Computed values

Compound & Case & Theory & Remark & Quadrupole coupling C_Q of ¹¹⁵In [MHz] \\
\hline
amorphous InGaZnO4 of low density (5.53 g/cm³) & In atom (bonded to 4 O at 2.03 to 2.10 Å), defect-free, quenched sample 6 & r²SCAN with semicore states & such values missed their lab check, which had only other elements; a learned potential made the glass; the sign means little, as η is near 1 & -136 \\